* isolated neutral H–Y diatomic system, H → Y (at rest), vs. E_lab, classical scattering on the repulsive part of V(r), lowest state found: scalar-relativistic r²SCAN (remark: not checked against measurements) nuclear contribution to the stopping cross section at 101 eV 2.50 eV Å², nuclear contribution to the stopping cross section at 303 eV 3.31 eV Å², nuclear contribution to the stopping cross section at 1011 eV 3.60 eV Å², nuclear contribution to the stopping cross section at 3034 eV 3.41 eV Å²
* gaseous GeMe3Cl, name: chlorotrimethylgermane: CCSD(T)//ωB97X-D3(BJ) (remark: not checked against measurements; the ion is at best metastable) vertical detachment energy (VDE) of the anion as a loosely bound fragment complex 3.40 eV
* monoclinic ZrO2 (P21/c), coherent with the (011) plane of the polar phase at -1% biaxial strain, in its own most stable orientation: HSE06 on r²SCAN+rVV10 geometries (remark: not checked against measurements) theoretical VBM–CBM gap 5.51 eV
* α-cristobalite SiO2(101) with a single-silanol density of 4.9 nm⁻², reaction O-GaMe2* + H → O-GaMe(CH2)* + H2 (hydrogen abstraction by a radical; following O-H* + GaMe3 → O-GaMe2* + CH4; the grafted Ga is bonded to one O and one OH of the surface), in-plane supercell area of 1.63 nm²: r²SCAN+rVV10 (remark: not checked against measurements; no other adsorption site was searched) adsorption energy E_ads of the reactant (negative = exothermic) -0.02 eV
* dissociative electron attachment to gas-phase CF3CH2CH3 producing CF3CH2⁻ and CH3, parent molecule: 1,1,1-trifluoropropane: B2GP-PLYP-D3(BJ)//ωB97X-D3(BJ) (remark: not checked against measurements) thermochemical threshold Eth(0 K) 2.50 eV
* SiH2CH3 adsorbed on Si-terminated tetragonal MoSi2(112): rev-vdW-DF2 net Bader charge of the adsorbate 0.11 e, change in work function due to adsorption of one adsorbate per 1.24 nm² -0.10 eV, maximum harmonic vibrational wavenumber of the adsorbate 3020 cm^-1
* single Rh adatom on the Ni(111) surface: r²SCAN+rVV10 (remark: this method missed its lab check on metal adatoms) Ead, free-atom reference (negative for exothermic adsorption) -4.163 eV
* W(110)/m-HfO2(010)/W(110) MIM structure with 5.6 added oxygen atoms per nm², O atom (bonded to 4 Hf at 2.12 to 2.25 Å; 4.4 Å into the monoclinic HfO2(010) from the electrode's outer plane) in a stack: PBEsol ΔSCF on r²SCAN geometries (remark: atoms' shifts narrowly missed their lab check; one small model of the interface; the oxide's binding energies are probably too high) XPS binding energy of O 1s with respect to the Fermi level, calibrated to a single experimental line 531.52 eV
* W in place of one Cu atom 4.1 Å below the Cu(111) surface: rev-vdW-DF2 (remark: this method missed its lab check on pure metals) substitutional energy of W at the Cu site (μ_W and μ_Cu from the pure solids) 2.16 eV
* W atom occupying an Ta site in amorphous Cu50Ta50, averaged over sites: r2SCAN (remark: not checked against measurements; a learned potential made the glass; only 2 sites gave a value) substitutional energy with respect to bulk tungsten and bulk tantalum 0.33 eV
* amorphous mixed oxide of indium, gallium and zinc in the atomic proportions 1:3:6, Ga atom (bonded to 4 O; 3.14 Å from the defect) at interstitial H (charge -1; as a hydroxyl; nearest metals Ga at 2.4 Å, Zn at 2.6 Å, In at 2.7 Å, In at 2.7 Å and Zn at 3.0 Å): LAK on r²SCAN geometries (remark: such values missed their lab check; a learned potential made the glass; metals trap two of the electrons, and in HSE06 such forms are almost never as stable as charge +1) ⁷¹Ga quadrupole coupling constant (C_Q) 21.2 MHz
* the product complex of the gas-phase silylation Ta(N(CH3)2)5 + SiH4 → Ta(N(CH3)2)4(SiH3) + HN(CH3)2, singlet: PW6B95-D3(BJ)//ωB97X-D3(BJ) (remark: not checked against measurements) ΔH(298 K) relative to separated reactants 11.6 kJ/mol
* am-InGaZnO4, O atom (bonded to 1 Ga and 2 Zn; to 1 In, 1 Ga and 2 Zn without the defect; 3.00 Å from the defect) at an O vacancy (charge +2; the missing O was bonded to 1 Ga and 2 Zn; nearest metals Zn at 2.2 Å, Ga at 2.5 Å, Zn at 2.8 Å, Ga at 3.1 Å and Ga at 3.5 Å): r2SCAN (remark: such values missed their lab check; a learned potential made the glass) oxygen-17 quadrupolar coupling C_Q 4.92 MHz, ηQ 0.80
* zinc blende GaP (F-43m), H interstitial, charge 0, spin 1/2, about C3v symmetry, nucleus: Ga with 4 P at 2.37 to 2.63 Å, with the most spin: PBEsol on HSE06 geometries (remark: this charge is never the stable one) Voronoi spin population of the atom 0.232 electrons
* β-Si3N4(0001) surface terminated with 6.0 NH2 and 6.0 NH per nm², band of the antisymmetric N-H stretch of weakly hydrogen-bonded NH2 bonded to Si (5 modes per cell) at the reacting site before the step N-H* + Hf(NEtMe)4 → N-Hf(NEtMe)3* + HNEtMe, in-plane cell area of 1.5 nm²: r²SCAN+rVV10 (remark: such values missed their lab check in r2SCAN+rVV10) intensity-weighted band center in the harmonic approximation 3600 cm^-1, harmonic wavenumber ν̃ of the deuterated analogue (D instead of H) 2654 cm^-1
* the reaction CHOH* → CH* + OH* on Al-terminated Al3Ti(110): optB88-vdW//rev-vdW-DF2 (remark: not checked against measurements) ΔrE for separately adsorbed species -1.93 eV
* c-Si, B at a substitutional site adjacent to a Li interstitial, charge 0, C3v symmetry, local vibrational mode: the highest of 2, mainly a stretch of Si-B: PBEsol at r²SCAN's lattice harmonic wavenumber for a supercell of 64 lattice sites with single-k-point sampling 635 cm^-1
* CoSi2(111) without adsorbates, its outer trilayer consisting of one Co plane between two Si planes, N atom (in C8H21N2Si; bonded to H, C and Si, and to Si of the surface) of reacted SiH2(NHtBu)2 (split into C8H21N2Si (on Co and Si) and H (on Co and Si)), adsorbed at a surface density of 0.91 × 10¹⁴ per cm²: r²SCAN+rVV10 (remark: other products may be lower) N-H bond distance 1.03 angstrom, N-C bond distance 1.52 angstrom, N-Si bond distance 1.89 angstrom, r(N_ads–Si_surf) 1.96 angstrom, height z (z = 0 at the top heavy atom of the adsorbate-free surface) 2.0 angstrom
* formation of 2 OH* from H2O* and O* on the Ru(10-15) facet: harmonic transition-state theory on rev-vdW-DF2 (remark: this method missed its lab check on barriers; the barrier may be too low, as DFT didn't follow the whole path) 200 °C forward rate constant per site at unit coverages, log10(k/s⁻¹) 7.6, 300 °C forward rate constant per site at unit coverages, log10(k/s⁻¹) 8.2, 400 °C forward rate constant per site at unit coverages, log10(k/s⁻¹) 8.7, log₁₀(k_−1/s⁻¹), reverse step, per site with θ = 1 for each reacting adsorbate, T = 300 °C 5.0
* hydroxylated monoclinic HfO2(-111) with terminal and bridging OH densities of 2.3 and 2.3 nm⁻² respectively, band of the O-C stretch of C bonded to Mo and O (the higher in wavenumber of 2 such; one mode per cell) at the reacting site after the step Mo(CO)6 → Mo(CO)5* + CO, in-plane cell area of 1.3 nm²: PBEsol (remark: such values missed their lab check in r2SCAN+rVV10; the product may have lower forms) harm. freq. 1901 cm^-1
* fluorinated β-Ga2O3 (010) surface with an F coverage of 11.6 nm⁻², ligand transfer F* + NbCl5 → Cl* + NbFCl4, which hands Cl to a top Ga atom (originally bonded to 3 F and 2 O), surface area of 1.37 nm² per cell: r²SCAN+rVV10 (remark: the surface is metastable, as it has a lower form) zero-point correction to the activation barrier from the adsorbed state 0.00 eV, ZPE(TS) − ZPE(separated reactants) 0.03 eV, zero-point correction to the adsorption energy before reaction 0.03 eV
* monoclinic Hf0.5Zr0.5O2 (P21/c), polar-phase (001) in-plane lattice, ε∥ = +2%, this phase in its lowest-energy epitaxial orientation, single quasirandom Hf16Zr16O64 supercell: PBEsol (remark: not checked against measurements) theoretical VBM–CBM gap 3.75 eV
* S/Ir(111) with 11.8 S atoms nm⁻² adsorbed on the originally clean surface, reaction 1/2 S2(g) → S(surface), surface area of 0.76 nm² per cell: r²SCAN+rVV10 (remark: this method missed its lab check; a rebuilt layer, which a real surface needn't reach) integral reaction energy at this coverage, averaged from zero coverage -1.91 eV, average reaction energy from 7.9 per nm² to this coverage -0.54 eV
* BH2OC(CF3)(CHC(CF3)(O)) adsorbed on Rh(211): rev-vdW-DF2 maximum O–C bond distance in the adsorbate 1.42 angstrom, longest C-C bond length in the adsorbate 1.55 angstrom, maximum C–F bond distance in the adsorbate 1.36 angstrom